Calculated properties

Q: What does PET-MAD-S 1.6 (machine-learned potential) give for V2NbCN2 (Pm, No. 6)?
A: The lowest ω_opt(Γ) (< 0 if imaginary) is 218.8 cm⁻¹.

Task: estimate the rev-vdW-DF2 result for h-boron nitride (P6_3/mmc, No. 194) (+1% biaxial strain in the (0001) plane, other dimensions held).
Answer: mean nearest-neighbour (NN) spacing 1.464 Å, shortest N–X distance (X in the first shell) 1.464 Å and longest N–X distance (X = first-shell neighbor) 1.464 Å

Q: What does PBE give for ordered AlSb0.75As0.25 (Amm2, No. 38)?
A: The lowest ω_opt(Γ) (< 0 if imaginary) is 50.63 cm⁻¹.

Task: estimate the PBEsol result for a sheet of ordered GaSe0.25S0.75 (-1.6% uniaxial strain in its plane, at right angles to a shortest lattice vector) (remark: doubtful).
Answer: harmonic average of the effective mass of holes over crystal directions 2.826 m0

Q: What does PBEsol give for CoNi6Cu (P4/mmm, No. 123) (-0.8% uniaxial strain along [001])?
A: The N(E) within ~0.2 eV of E_F is 1.171 states/eV per atom, the spin polarisation in the vicinity of the Fermi level is -71.75 %, the maximum local spin moment is 1.826 μB and the strain energy E_s is 0.489 meV per atom.

Q: What does SevenNet-0 (machine-learned potential) give for tantalum(V) oxide (Pmm2, No. 25) (+3% biaxial strain in the (001) plane, other dimensions held) (remark: doubtful)?
A: The strain energy E_s is 34.44 meV per atom and the avg. in-plane stress (+ = tension) is 13.41 GPa.

Task: estimate the r²SCAN result for NaNbSe2 (P6_3/mmc, No. 194) (+2.4% biaxial strain in the (0001) plane, other dimensions held).
Answer: calculated band gap 0.65 eV

Q: What does PBE give for c-zirconium oxide?
A: The calculated band gap is 3.32 eV.
In the lab, ZrO2 (Fm-3m) shows a band gap of 5.8 eV (cubic fluorite, indirect).

Q: What does MACE-MPA-0 (machine-learned potential) give for TiMn3O6 (R3, No. 146)?
A: The bulk modulus B is 162 GPa.

Q: What does PET-OMat-S (machine-learned potential) give for WC-type niobium mononitride (P-6m2, No. 187) (-2.4% biaxial strain in the (10-10) plane, other dimensions held) (remark: without LO-TO splitting)?
A: The highest phonon wavenumber at q = 0 (without LO–TO splitting) is 598 cm⁻¹.

Task: estimate the PBE result for RuNiPtAl2 (I4mm).
Answer: volume 13.8 Å^3/atom

Task: estimate the PET-OMat-S (machine-learned potential) result for CoAuAg6In4 (Cm, No. 8).
Answer: bulk modulus B 76 GPa